Calculations on orthorhombic ordered Ta0.5Nb0.5P in Pmm2, no. 25 with PBEsol yield a density of states within about 0.4 eV of the Fermi level of 0.235 states/eV per atom.